First-principles data

Q: What does GGA-PBEsol give for N at a vacancy of Pt near Pt on Si's site in PtSi in Pnma (remark: the crystal distorts easily, so it may depend on the cell; may depend on the cell's size)?
A: The relaxation volume V_rel calculated with a supercell of 192 lattice sites is -0.7 Å^3, the separation between the defect atom and its nearest Si neighbour is 1.71 angstrom and the net atomic charge of the N defect atom from Bader analysis is -2.25 e.

Q: What does DD-PBE0 on HSE06 geometries give for the Ge(In)-Zn(In) complex in bixbyite indium oxide (charge +1, spin 1/2, on the In site with 6 O at a mean 2.18 Å and the In site with 6 O at a mean 2.19 Å, about C1 symmetry, nucleus: Ge with 6 O at 1.89 to 1.98 Å, part of the defect, 5.23 Å from the atom with the most spin) (remark: a lower, rearranged state exists; the sign means little, as η is near 1)?
A: The germanium-73 quadrupole coupling constant (QCC) is -12.9 MHz.

Task: estimate the HISS result for a near-interface carbon interstitial in SiO2/4H-SiC(1-100) (0.9 Å into the 4H-SiC from interface 1, bonded to 3 C at charge +2, bonded to 3 C + 1 Si at charge -2) (remark: one site in one model; shallow levels aren't counted; includes a wider rearrangement of the stack; the defect moves or rebonds away from this site).
Answer: favored charge state with the Fermi energy at the 4H-SiC VBM 2 e and lowest-formation-energy charge state at the 4H-SiC conduction band minimum -1 e

Task: estimate the rev-vdW-DF2 result for SiH4* → SiH3* + H* on the Si-terminated tetragonal MoSi2(112) surface with 4.0 PF3/nm² preadsorbed (supercell area of 1.24 nm²) (remark: the layer has a lower arrangement that the search missed; the surface itself rearranges; counts from the reactant's rearranged layer; the top may be too high, as its layer is in a higher form than the reactant's; the search may have missed a lower arrangement of the layer).
Answer: TS Si···H distance (bond cleavage) 1.72 angstrom, imaginary frequency of the transition state (magnitude, rigid slab) 306 cm^-1, net Bader charge of the adsorbate at the transition state -0.13 e and ZPVE correction to the forward barrier height -0.04 eV

Q: What does ωB97M-V//ωB97X-D3(BJ) give for the gas-phase reaction MoCp2 + Si(NH2)(OSiH3)3 → MoH(NHSi(OSiH3)3)Cp2 (second reactant: a molecular model of an amino group on oxide; surface modeled: silicon oxynitride)?
A: The Eckart tunneling correction factor for the highest transition state on the singlet pathway at 100 °C is 3.5, the Eckart tunneling correction factor for the highest transition state on the singlet pathway at 200 °C is 2.1, the Eckart tunneling correction factor for the highest transition state on the singlet pathway at 300 °C is 1.6 and the Eckart tunneling correction factor for the highest transition state on the singlet pathway at 400 °C is 1.4.

Q: What does r2SCAN ΔSCF give for a Ti atom (bonded to 3 N at 2.05 to 2.09 Å and 3 O at 2.13 to 2.18 Å; bonded to the added O; in the electrode's outer plane that the polarization points towards) at interstitial O (1.2 Å outside the electrode's outer plane that the polarization points towards) in a stack of orthorhombic Hf0.5Zr0.5O2 between TiN(111) electrodes with 5.6 more O per nm² (remark: atoms' shifts narrowly missed their lab check; one small model of the interface; the oxide has a head-to-head domain wall; includes a wider rearrangement of the stack; atoms move off their sites)?
A: The ΔE_B(Ti 2p) relative to the same atom in the defect-free system is 0.01 eV.

Q: What does DD-PBE0 on HSE06 geometries give for the Cl(O)-N(O) complex in monoclinic zirconia (charge -1, spin 1/2, on the O site with 4 Zr at a mean 2.21 Å and the O site with 3 Zr at a mean 2.09 Å, about C1 symmetry, nucleus: Zr with 7 O at 2.06 to 2.28 Å, 3.11 Å from the atom with the most spin)?
A: The local spin population from Voronoi analysis is 0.174 electrons.

Q: What does ωB97X-D3(BJ) give for the ligand redistribution ZrH2F2(g) + AlH3(g) → ZrH3F(g) + AlH2F(g)?
A: The distance between the newly bonded Zr and H atoms in the first product is 1.85 angstrom, the Zr-H Mayer BO (bond formed, product 1) is 0.96, the Hirshfeld charge q(Zr) in the first product is 0.79 e, the length of the newly formed Al–F bond in the second product is 1.66 angstrom, the Mayer bond order of the second product's new aluminum–fluorine bond is 1.08 and the Al Hirshfeld charge (product 2) is 0.61 e.

Task: estimate the r2SCAN on r2SCAN+rVV10 geometries result for a C atom (bonded to 2 H, O and C; one of 3 alike) of intact adsorbed (3-aminopropyl)triethoxysilane on clean (111) surface of copper (surface coverage 0.67 nm⁻²).
Answer: Bader effective charge of carbon in the ground state 0.52 e, C Bader charge (core-hole state, incl. hole charge) -0.57 e, gain in QTAIM electron population of the adsorbate due to the core hole (exaggerates the charge transfer) 0.31 and range (max − min) of C 1s shifts over like atoms in the initial-state approximation 0.10 eV

Q: What does r2SCAN+rVV10 give for Ag(111) + 10.4 F/nm² (adsorbed on the bare surface) (0.86 nm² supercell) (remark: a rebuilt layer, which a real surface needn't reach)?
A: The average Bader charge, before surface modification, on surface Ag atoms that receive 1 added F is 0.00 e, the mean atoms-in-molecules (AIM) Bader charge after the modification for surface Ag having 1 added F in its coordination shell is 0.21 e, the pre-modification average Ag–Ag back-bond distance (bonds that remain unbroken) at surface Ag sites that bind 1 added F is 2.880 angstrom and the mean Ag–Ag back-bond length after modification, intact back bonds of surface Ag bonded to 1 added F is 2.877 angstrom.

Task: estimate the GGA-PBEsol result for the band of the antisymmetric C-H stretch of CH3 bonded to Al (4 modes per cell) at the reacting site after the step Hf-O-H* + AlMe3 → Hf-O-AlMe2* + CH4 (earlier: HfCl4 binds at O-H and loses Cl as HCl, then H2O replaces the grafted group's Cl with OH, releasing HCl (three times)) on Q³ α-cristobalite SiO2(101) surface (4.9 SiOH nm⁻²) (1.6 nm² surface cell) (remark: not checked against measurements; the product may have lower forms; rough, from few k-points).
Answer: I_IR per cell (in-plane, x + y) 42 km/mol

Q: What does r2SCAN on r2SCAN+rVV10 geometries give for an N atom (in a molecule with no bond to the surface; bonded to 2 C and Ta; N-C 1.45 Å, N-Ta 1.97 Å) of intact adsorbed Ta(NMe2)5 on clean NiAl(110) (surface coverage 1.08 nm⁻²)?
A: The Bader effective charge of nitrogen in the ground state is -1.30 e.